Simulation summary

Ga-substituted 3C-SiC (F-43m) at a doping level of 3.0×10²¹ atoms/cm³ (6.25% of C lattice positions), periodic neutral impurities, r2SCAN lattice of the undoped host, spin-orbit coupling neglected / LAK on r2SCAN geometries (remark: not checked against measurements; its carriers are neither clearly free nor bound; the valence band edge is ill-defined) / calculated mean energy of the lowest minority-spin impurity band in the gap (above the valence band edge): 0.84 eV / calculated bottom of the lowest minority-spin impurity band in the gap (above the valence band edge): 0.64 eV / calculated top of the lowest minority-spin impurity band in the gap (above the valence band edge): 1.53 eV / filling of the lowest minority-spin impurity band in the gap: 97 % / share on Ga of the lowest minority-spin impurity band in the gap: 33 % / share on Ga's neighbors of the lowest minority-spin impurity band in the gap: 29 %
Al-substituted 3C-SiC (F-43m, 1.56% of the C sublattice, dopant concentration 7.6×10²⁰ cm⁻³), periodic neutral impurities, r2SCAN lattice of the undoped host, spin-orbit coupling neglected / LAK on r2SCAN geometries (remark: not checked against measurements) / calculated mean energy of the lowest minority-spin impurity band in the gap (above the valence band edge): 1.22 eV / calculated bottom of the lowest minority-spin impurity band in the gap (above the valence band edge): 1.07 eV / calculated top of the lowest minority-spin impurity band in the gap (above the valence band edge): 1.65 eV / filling of the lowest minority-spin impurity band in the gap: 96 % / share on Al of the lowest minority-spin impurity band in the gap: 21 % / share on Al's neighbors of the lowest minority-spin impurity band in the gap: 33 %